First-principles data

formula  space group  theory  formation energy [eV/atom]  lab value
brookite titanium(IV) oxide  Pbca, #61  r2SCANh  -3.36  formation enthalpy -941.8 kJ/mol, or -3.254 eV/atom (brookite, 298 K)